DFT results

With r²SCAN molecular dynamics, we obtain for the recoil ejection of Cl from the surface of clean Cu(111) surface after addition of 9.1 Cl/nm² (outermost Cl atom with 3 Cl-Cu bonds to the surface, recoil along the outward surface normal, 0.66 nm² cell, 0 K) (remark: not checked against measurements) an estimated final outward KE of ejected Cl following a recoil of 3.021 eV of 0.15 eV and an estimated final outward KE of ejected Cl following a recoil of 4.025 eV of 1.20 eV.